First-principles data

tungsten monocarbide [P-6m2, hexagonal], unsupported nanowire of diameter 0.43 nm with its axis along [0001], made, 4 atoms per unit cell, composition W2C2, competing magnetic state with local moments up to 0.9 μ_B summing to 1.01 μ_B; PBEsol on rescaled r2SCAN geometries (remark: partly reconstructed from the ideal cut; a lower magnetic state may have been missed); relative energy per 4-atom cell (above its spin state with moments of up to 1.01 μB that sum to 0.56 μB): 0.044 eV